First-principles data

Calculations on Hf diffusion via vacancies in tungsten semicarbide (W$_{2}$C) [P-31m] (replacing tungsten, with a tungsten-site vacancy as its partner) with DFT-r2SCAN (remark: this method missed its lab check) yield an activation energy for diffusion with a frozen-in vacancy concentration of 2.96 eV.

With PBEsol on r²SCAN geometries, we obtain for Sn diffusion via vacancies in Ti$_{2}$AlC [P6$_{3}$/mmc] (replacing aluminum, with an aluminum-site vacancy as its partner) (remark: the same calculation in r2SCAN missed its lab check) an activation energy for diffusion with a frozen-in vacancy concentration of 0.73 eV.

Calculations on Mo diffusion via vacancies in IrAl [Pm-3m] (replacing aluminum, with an aluminum-site vacancy as its partner) with DFT-r2SCAN (remark: this method missed its lab check; the ideal crystal is unstable in this method) yield an activation energy for diffusion with a frozen-in vacancy concentration of 3.54 eV.

With optB86b-vdW on r²SCAN geometries, we obtain for Pt diffusion via vacancies in hafnium monocarbide (HfC) [Fm-3m] (replacing hafnium, with a hafnium-site vacancy as its partner) (remark: the same calculation in r2SCAN missed its lab check; an upper bound) an activation energy for diffusion with a frozen-in vacancy concentration of 3.58 eV.

With optB86b-vdW on r²SCAN geometries, we obtain for Ca diffusion via vacancies in tungsten carbide (WC) [P-6m2] (replacing tungsten, with a tungsten-site vacancy as its partner) (remark: the same calculation in r2SCAN missed its lab check; may not be converged with the cell's size) an activation energy for diffusion with a frozen-in vacancy concentration of 2.91 eV.

With DFT-r2SCAN, we obtain for Be migration by the vacancy mechanism in TiN [Fm-3m] (on Ti's site, paired with a vacancy of Ti) (remark: this method missed its lab check) an activation energy for diffusion with a frozen-in vacancy concentration of 2.95 eV.

Calculations on Sb diffusion via vacancies in Mo$_{3}$Al [Pm-3n] (Sb substituting for Mo together with an Mo vacancy as the initial state, whose lowest-energy solute-vacancy complex places Sb on an Al site) with DFT-r2SCAN (remark: this method missed its lab check; an upper bound) yield an activation energy for diffusion with a frozen-in vacancy concentration of 1.99 eV.

With RPBE on r²SCAN geometries, we obtain for vanadium diffusion via vacancies in trinickel silicide (Ni$_{3}$Si) [Pm-3m] (replacing nickel, with a nickel-site vacancy as its partner) (remark: the same calculation in r2SCAN missed its lab check; an upper bound) an activation energy for diffusion with a frozen-in vacancy concentration of 0.78 eV.